DFT results

Task: estimate the hybrid DFT (HSE06) result for a Ga-for-Sb substitution (Ga_Sb) in A15 V₃Sb (1 out of 8).
Answer: density of states within about 0.4 eV of the Fermi energy 0.496 states/eV per atom